First-principles data

When a (001)-oriented surface of ordered Zr0.5Ti0.5O2 (space group #13) (5.2 Å film) is calculated with DFT (PBE), the ionization energy is 6.24 eV.